Relaxed structures from a DFT study of the reaction CH4* → CH3* + H* on Al-terminated Al3Ta(110) precovered with 8.6 CH3 per nm²

They can include metastable forms and reference structures, such as a clean host or a free molecule. Learned potentials proposed many of the starting structures, and made any amorphous part.

A slab (Al66C12H36Ta18), relaxed in rev-vdW-DF2 with the first 48 atoms held:
132
Lattice="10.8783 0 0 -2.7196 12.8247 0 0 0 27.5" pbc="T T F"
Al 1.36 2.138 6
Al 4.079 2.138 6
Al 6.799 2.138 6
Al 9.518 2.138 6
Al -1.36 6.412 6
Al 1.36 6.412 6
Al 4.079 6.412 6
Al 6.799 6.412 6
Al -1.36 10.687 6
Al 1.36 10.687 6
Al 4.079 10.687 6
Al 6.799 10.687 6
Al 0 0 7.36
Ta 2.72 0 7.36
Al 5.439 0 7.36
Ta 8.159 0 7.36
Ta 0 4.275 7.36
Al 2.72 4.275 7.36
Ta 5.439 4.275 7.36
Al 8.159 4.275 7.36
Al 0 8.55 7.36
Ta 2.72 8.55 7.36
Al 5.439 8.55 7.36
Ta 8.159 8.55 7.36
Al 1.36 2.138 8.72
Al 4.079 2.138 8.72
Al 6.799 2.138 8.72
Al 9.518 2.138 8.72
Al -1.36 6.412 8.72
Al 1.36 6.412 8.72
Al 4.079 6.412 8.72
Al 6.799 6.412 8.72
Al -1.36 10.687 8.72
Al 1.36 10.687 8.72
Al 4.079 10.687 8.72
Al 6.799 10.687 8.72
Ta 0 0 10.079
Al 2.72 0 10.079
Ta 5.439 0 10.079
Al 8.159 0 10.079
Al 0 4.275 10.079
Ta 2.72 4.275 10.079
Al 5.439 4.275 10.079
Ta 8.159 4.275 10.079
Ta 0 8.55 10.079
Al 2.72 8.55 10.079
Ta 5.439 8.55 10.079
Al 8.159 8.55 10.079
Al 1.381 2.142 11.435
Al 4.102 2.15 11.388
Al 1.358 6.439 11.383
Al 4.072 6.389 11.448
Al -1.377 10.7 11.442
Al 1.366 10.687 11.439
Al 6.797 10.703 11.391
Al 6.807 2.112 11.479
Al 9.512 2.143 11.452
Al -1.357 6.417 11.457
Al 6.788 6.396 11.464
Al 4.09 10.648 11.45
Ta 2.744 0.005 12.682
Ta 0.025 4.286 12.697
Ta 8.139 8.548 12.698
Ta 2.671 8.529 12.803
Ta 5.501 12.773 12.814
Al 0.069 0.079 12.91
Ta 5.447 4.234 12.856
Al 2.718 4.251 12.876
Al 5.408 8.475 12.949
Al -0.065 8.638 12.899
Al 2.779 12.755 12.927
Al 8.165 4.31 13.041
Al 4.085 1.985 13.977
Al 1.334 6.319 13.974
Al 6.836 10.559 13.99
Al 9.604 2.338 14.22
Al 4.108 6.371 14.224
Al 4.032 10.534 14.236
Al 1.311 10.875 14.21
Al 6.909 1.948 14.26
Al 1.405 2.072 14.256
Al -1.336 6.348 14.274
Al 6.837 6.494 14.272
Al -1.367 10.636 14.258
H 8.61 0.106 15.023
H 2.274 8.686 15.047
H 5.211 4.255 15.095
C 1.507 7.881 15.247
C 4.463 3.428 15.308
C 6.603 12.09 15.283
H 0.56 8.387 15.465
H 3.534 3.923 15.599
H 7.55 12.572 15.554
C 6.559 1.438 16.183
C 9.397 2.684 16.197
H 4.901 2.943 16.187
C 3.829 6.244 16.231
C 6.839 6.982 16.228
H 1.881 7.416 16.167
C 4.398 10.124 16.178
C 1.47 11.231 16.189
H 6.145 11.652 16.179
H 5.578 0.957 16.309
C 1.669 1.968 16.254
C -0.986 6.252 16.261
H 5.359 9.608 16.326
C -1.635 10.486 16.253
H 8.507 3.3 16.393
H 7.72 7.606 16.425
H 2.401 11.755 16.432
H 0.634 11.902 16.433
H 7.318 0.7 16.482
H 2.636 1.503 16.503
H -0.605 3.281 16.483
H 2.902 5.73 16.533
H -0.016 5.772 16.468
H 5.95 7.576 16.472
H 3.606 9.442 16.522
H 8.263 10.044 16.491
H 0.881 1.339 16.698
H 1.624 2.954 16.744
H 9.12 5.628 16.733
H 4.66 5.685 16.674
H 3.825 7.247 16.681
H -0.867 9.821 16.679
H 9.352 1.792 16.837
H -0.999 7.236 16.752
H 1.402 10.341 16.83
H 4.374 11.001 16.84
H -1.558 11.456 16.768
H 6.626 2.271 16.898
H 6.868 6.114 16.906
